Simulation summary

Compound; Space group; Case; Theory; Result
hexagonal intermetallic AuCu2; P63/mmc; -; HISS; near-Fermi-level density of states (DOS, window half-width ≈ 0.4 eV) 0.221 states/eV per atom
triclinic ordered GaSe0.375S0.625; P1; V_Se^{0} center (site 1 of 3), relative to the pure elements, supercell of 32 atoms; r²SCAN+D3(BJ); formation energy E_f 2.97 eV
orthorhombic intermetallic Pd8AgZn2; Immm; -; PET-OMat-S (machine-learned potential); lowest Γ-point phonon frequency excluding acoustic modes (imaginary reported as negative) 53.19 1/cm
monoclinic Cu2CdIn2Se5 (copper cadmium indium selenide); Cm; (0 1 0) surface, 4.1 Å thick film; SevenNet-l3i5 (machine-learned potential); E_surf 0.25 J/m^2